Q: What does DFT (r2SCAN) give for Bi4SiGeO10 (Cm) (remark: doubtful)?
A: The m_e* is 0.57 m₀.

Task: estimate the hybrid DFT (HSE06) result for Ga2NbPO8 (P-4).
Answer: m_e* 0.90 m₀

Task: estimate the HISS result for the sodium cadmium indium sulfide NaCd2InS4 (I-42m).
Answer: m_e* 0.23 m₀

Task: estimate the DFT (LDA) result for the cadmium tantalum niobium oxide CdTaNbO6 (Cm) (remark: doubtful).
Answer: m_e* 1.34 m₀

Task: estimate the HSE06+D3 result for a sheet of SiSe (Cmc21) (3 layers) (remark: doubtful).
Answer: m_e* 0.21 m₀

Task: estimate the DFT (PBEsol) result for SnGe2SiSe8 (P2).
Answer: m_e* 0.51 m₀

Q: What does hybrid DFT (HSE06) give for the beryllium cadmium telluride Be4CdTe5 (I-4m2)?
A: The m_e* is 0.37 m₀.

Task: estimate the HLE16 result for FrAlPo2 (C2/c) (remark: doubtful).
Answer: m_e* 0.84 m₀